Calculated properties

Compound & Symmetry & System & Method & Result \\
\hline
rhombohedral GaS (gallium(II) sulfide) & R$\bar{3}$m & +3.38% shear strain between [1-100] and [0001] & PET-OMat-S+D3(BJ) (machine-learned potential) & ΔE vs. the undeformed cell 0.735 meV atom⁻¹; shear stress σ$_s$ 0.291 GPa \\
tetragonal ordered LiCl$_{0.5}$I$_{0.5}$ & I$\bar{4}$2d & +3% biaxial strain in the (001) plane & DFT (r2SCAN) & ΔE vs. the undeformed cell 2.507 meV atom⁻¹; mean biaxial stress (tension positive) 0.481 GPa \\
cubic Li$_3$N (lithium nitride) & Pm$\bar{3}$m & -1% uniaxial strain along [001] & WC & ΔE vs. the undeformed cell 0.501 meV atom⁻¹; uniaxial normal stress (compression negative) -1.113 GPa \\
4H-tin(IV) sulfide & - & +1.12% shear strain between [1-100] and [0001] & r2SCAN+rVV10 & ΔE vs. the undeformed cell 0.090 meV atom⁻¹; shear stress σ$_s$ 0.110 GPa \\
monoclinic CGeSi$_6$Sn$_4$ & C2 & +2.4% biaxial strain in the (001) plane, other dimensions held & HISS & ΔE vs. the undeformed cell 15.36 meV atom⁻¹; mean biaxial stress (tension positive) 4.391 GPa \\
tetragonal AsGa$_2$InP$_2$ & I$\bar{4}$m2 & +2.4% biaxial strain in the (001) plane & PET-OMat-S (machine-learned potential) & ΔE vs. the undeformed cell 8.017 meV atom⁻¹; mean biaxial stress (tension positive) 2.188 GPa \\
orthorhombic lanthanum yttrium oxide & - & +2.4% biaxial strain in the (001) plane, other dimensions held & DFT (r2SCAN) & ΔE vs. the undeformed cell 16.80 meV atom⁻¹; mean biaxial stress (tension positive) 6.963 GPa \\
rhombohedral ordered GaP$_{0.6}$Sb$_{0.4}$ & R3m & +1% biaxial strain in the (11-20) plane & DFT (r2SCAN) & ΔE vs. the undeformed cell 1.980 meV atom⁻¹; mean biaxial stress (tension positive) 1.422 GPa \\
tetragonal Ca$_2$LiPSe & P4/mmm & -1.5% biaxial strain in the (001) plane & DFT (r2SCAN) & ΔE vs. the undeformed cell 5.046 meV atom⁻¹; mean biaxial stress (tension positive) -2.125 GPa \\
tetragonal BaFLaS$_2$ & P4/nmm & +1% biaxial strain in the (100) plane, other dimensions held & DFT-PBEsol & ΔE vs. the undeformed cell 1.926 meV atom⁻¹; mean biaxial stress (tension positive) 1.204 GPa \\
ZrSSe & P3m1 & +3% biaxial strain in the (0001) plane & DFT (LDA) & ΔE vs. the undeformed cell 16.95 meV atom⁻¹; mean biaxial stress (tension positive) 4.125 GPa \\
trigonal AlAs$_2$Ga$_2$P & P3m1 & +1.5% biaxial strain in the (0001) plane, other dimensions held & OFR2 & ΔE vs. the undeformed cell 5.518 meV atom⁻¹; mean biaxial stress (tension positive) 2.528 GPa \\
tetragonal BeGe$_2$MgP$_4$ & I$\bar{4}$ & -3.6% biaxial strain in the (001) plane & CHGNet 0.3.0+D3(BJ) (machine-learned potential) & ΔE vs. the undeformed cell 4.394 meV atom⁻¹; mean biaxial stress (tension positive) -1.180 GPa \\
wurtz-kesterite Ag$_2$S$_4$SiZn & - & +3% biaxial strain in the (010) plane, other dimensions held & r2SCAN+D3(BJ)-ATM & ΔE vs. the undeformed cell 17.25 meV atom⁻¹; mean biaxial stress (tension positive) 4.157 GPa \\
stannite Cu$_2$GeHgS$_4$ & - & +1.12% shear strain between [001] and [110] & MACE-MPA-0+D3(BJ) (machine-learned potential) & ΔE vs. the undeformed cell 0.220 meV atom⁻¹; shear stress σ$_s$ 0.319 GPa \\
fluorite-type strontium chloride & - & -1.6% uniaxial strain along [110] & PBEsol+D3(BJ) & ΔE vs. the undeformed cell 0.809 meV atom⁻¹; uniaxial normal stress (compression negative) -0.553 GPa \\
Al3GaO6 & Pc & -2% uniaxial strain along [010] & PET-OMat-S (machine-learned potential) & ΔE vs. the undeformed cell 4.037 meV atom⁻¹; uniaxial normal stress (compression negative) -7.416 GPa \\
tetragonal BaSe$_4$W & I4$_1$/amd & -1% biaxial strain in the (001) plane & DFT-PBEsol & ΔE vs. the undeformed cell 1.001 meV atom⁻¹; mean biaxial stress (tension positive) -0.475 GPa \\
rhombohedral AuSbSn$_2$ & R$\bar{3}$m & +3% biaxial strain in the (0001) plane, other dimensions held & PET-OMAD-S (machine-learned potential) & ΔE vs. the undeformed cell 17.43 meV atom⁻¹; mean biaxial stress (tension positive) 3.441 GPa \\
trigonal ordered W$_{0.75}$Mo$_{0.25}$S$_{0.75}$Se$_{1.25}$ & P3m1 & -2% biaxial strain in the (0001) plane & r2SCAN+D3(BJ) & ΔE vs. the undeformed cell 13.31 meV atom⁻¹; mean biaxial stress (tension positive) -5.644 GPa \\
Li2PbGeS3Se & Cm & -2% biaxial strain in the (010) plane & DFT (r2SCAN) & ΔE vs. the undeformed cell 4.118 meV atom⁻¹; mean biaxial stress (tension positive) -1.572 GPa \\
monoclinic ordered Ba$_{1.5}$Sr$_{0.5}$Ag$_2$Se$_3$ & Cm & -1.5% biaxial strain in the (100) plane & PET-OMat-S (machine-learned potential) & ΔE vs. the undeformed cell 3.017 meV atom⁻¹; mean biaxial stress (tension positive) -1.169 GPa \\
monoclinic ordered Cs$_{0.5}$K$_{0.5}$InO & Cm & +2.4% shear strain between [001] and [010] & DFT-PBEsol & ΔE vs. the undeformed cell 0.769 meV atom⁻¹; shear stress σ$_s$ 0.410 GPa \\
Cu2SiS3 & Imm2 & -1.5% biaxial strain in the (010) plane & DFT (r2SCAN) & ΔE vs. the undeformed cell 4.111 meV atom⁻¹; mean biaxial stress (tension positive) -2.554 GPa \\
rhombohedral B$_4$Ni & R$\bar{3}$m & -2% biaxial strain in the (0001) plane & MACE-MPA-0 (machine-learned potential) & ΔE vs. the undeformed cell 6.715 meV atom⁻¹; mean biaxial stress (tension positive) -7.334 GPa \\
monoclinic Al$_4$GeO$_8$ & C2/m & +2% uniaxial strain along [100] & MACE-MPA-0 (machine-learned potential) & ΔE vs. the undeformed cell 1.864 meV atom⁻¹; uniaxial normal stress (compression negative) 3.001 GPa \\
rhombohedral aluminium carbide & - & +1.5% biaxial strain in the (11-20) plane & DFT (r2SCAN) & ΔE vs. the undeformed cell 5.948 meV atom⁻¹; mean biaxial stress (tension positive) 5.490 GPa \\
tetragonal B$_3$N$_2$P & I$\bar{4}$m2 & -2.4% uniaxial strain along [110], other dimensions held & GFN1-xTB (tight binding) & ΔE vs. the undeformed cell 7.363 meV atom⁻¹; uniaxial normal stress (compression negative) -12.76 GPa \\
CuAu-ordered Ga$_{0.5}$Al$_{0.5}$N & - & +2.25% shear strain between [100] and [001] & r2SCAN-L & ΔE vs. the undeformed cell 2.887 meV atom⁻¹; shear stress σ$_s$ 3.750 GPa \\
rhombohedral S$_5$SeZr$_3$ & R3 & +1% biaxial strain in the (0001) plane & PET-OMAD-S+D3(BJ) (machine-learned potential) & ΔE vs. the undeformed cell 1.981 meV atom⁻¹; mean biaxial stress (tension positive) 1.496 GPa \\
rhombohedral Au$_2$Pt$_3$ & R$\bar{3}$m & +4.5% shear strain between [11-20] and [0001] & EAM (force field) & ΔE vs. the undeformed cell 4.348 meV atom⁻¹; shear stress σ$_s$ 1.808 GPa \\
orthorhombic ordered Cd$_{0.4}$Zn$_{0.6}$S$_{0.4}$Se$_{0.6}$ & Imm2 & +1% biaxial strain in the (001) plane & DFT-PBEsol & ΔE vs. the undeformed cell 0.926 meV atom⁻¹; mean biaxial stress (tension positive) 0.635 GPa \\